DFT results

compound, space group, case, method, result
ordered Ge1.5Si1.5N4, "P31c, No. 159", +3% (0001) biaxial strain, MACE-MPA-0 (machine-learned potential), strain energy per atom 23.38 meV/atom; avg. in-plane stress (+ = tension) 10.38 GPa
AlAsO4, "I-4, No. 82", +1.6% (001) biaxial strain, PBE, strain energy per atom 0.875 meV/atom; avg. in-plane stress (+ = tension) 0.521 GPa
La4BiSb3, Pm-3m, -2.25% uniaxial strain along [001], PBE, strain energy per atom 6.821 meV/atom; σ_uniaxial (tensile > 0) -2.853 GPa
AgCu3O2, "Cmce, No. 64", +2% [100] uniaxial strain, PBE, strain energy per atom 0.463 meV/atom
Zn5S3SeTe, R3m, "-3.6% biaxial strain in the (0001) plane, other dimensions held", PBE, strain energy per atom 29.41 meV/atom; avg. in-plane stress (+ = tension) -6.025 GPa
Ti3VC2N2, "R3m, No. 160", -1.5% (0001) biaxial strain, GFN1-xTB (tight binding), strain energy per atom 6.126 meV/atom; avg. in-plane stress (+ = tension) -7.721 GPa
Hf4TiC2N3, "R3m, No. 160", -1.5% [0001] uniaxial strain, PET-MAD-S 1.6 (machine-learned potential), strain energy per atom 2.818 meV/atom; σ_uniaxial (tensile > 0) -5.172 GPa
FeTeS, "Pmn2_1, No. 31", shear strain of +6.75% between the [001] and [100] directions, PBEsol, strain energy per atom 16.85 meV/atom; shearing stress (τ) 4.822 GPa